Calculated properties

formula; space group; theory; compression modulus [GPa]
triclinic CuS3TmZn; P-1; r2SCAN+rVV10; 63
Al16SiSb15; I-43m; r2SCAN meta-GGA; 56
cubic C4Nb3; Pm-3m; r2SCAN meta-GGA; 259
tetragonal BaCuF4; I4/mcm; r2SCAN+U; 59
tetragonal Ga2HgSb4Si; I-42m; r2SCAN meta-GGA; 52
tetragonal AgBiZr; P4/nmm; rev-vdW-DF2; 86
cubic BiO2 (dibismuth tetroxide); F-43m; r2SCAN meta-GGA; 104
In2GaN3; Cmc21; r2SCAN+rVV10; 161
tetragonal AgHgInS4Zn; I-4; r2SCAN meta-GGA; 64
Pt2TiO6; P42/mnm; r2SCAN+U; 256
cubic Zn3TeO6 (trizinc tellurate); Ia-3; r2SCAN meta-GGA; 158
monoclinic ordered Sn0.5Ge0.5O2; P2/c; r2SCAN meta-GGA; 228